DFT results

We ran PBEsol on r2SCAN geometries on gold diffusion by exchange with a vacancy in Ir1 Si1 (No. 62) (Si-site species + V_Si pair, cell setting with b < a < c) (remark: not checked against measurements) and found that its solute-vacancy binding energy (positive if they attract) is 0.43 eV.